1. gas-phase ion-pair formation e⁻ + Si(iBu)Cl2 → SiCl2⁻ + iBu⁺ (rearranged) + e⁻: r²SCAN-D4//ωB97X-D3(BJ) (remark: not checked against measurements) minimum energy thermochemically required for the reaction at 0 K 7.15 eV